DFT results

| Compound | Space group | Case | Theory | Conduction band minimum below the vacuum level [eV] |
|---|---|---|---|---|
| monoclinic lanthanum scandium borate | C2/c, no. 15 | (11$\bar{1}$) slab, terminated by O over 2 O, from the bulk band edges | hybrid DFT (HSE06) | 1.25 |
| calcium iron nitride (Ca$_{4}$FeN$_{4}$) | Ibca, no. 73 | (011) slab, terminated by N over half a plane of N, Ca, Fe, Ca, Ca, 2 N, 2 Ca and N, from the bulk band edges | DFT (r2SCAN) | 2.31 |
| Cd$_{2}$TeSe | P3m1, no. 156 | (10$\bar{1}$0) slab, terminated by CdTe over CdSe, from the bulk band edges | hybrid DFT (HSE06) | 4.74 |
| low-temperature monoclinic BaBiO3 | P21/c | (001) surface, ending in 2 O over 2 Bi, from the bulk band edges | DFT (r2SCAN) | 4.36 |
| gadolinium yttrium oxide (Gd$_{3}$Y$_{13}$O$_{24}$) | C2, no. 5 | (21$\bar{1}$) slab, terminated by 3 O over 3 O, 3 O, 3 O and Gd$_{2}$Y$_{4}$, from the bulk band edges | hybrid DFT (HSE06) | 1.26 |
| barium manganese tin oxide (Ba$_{3}$MnSn$_{2}$O$_{9}$) | P$\bar{3}$m1, no. 164 | (10$\bar{1}$0) slab, terminated by half a plane of O over BaSnO, 2 O and BaSnO, from the bulk band edges | hybrid DFT (HSE06) | 5.24 |
| Bi2InS4Cl | C2/m | (001) surface, ending in half a plane of Cl over S, from the bulk band edges | r2SCAN+rVV10 | 5.20 |
| C$_{7}$H$_{7}$KO$_{6}$S | P$\bar{1}$, no. 2 | (010) slab, terminated by H over O, from the bulk band edges | r2SCAN+rVV10 | 3.12 |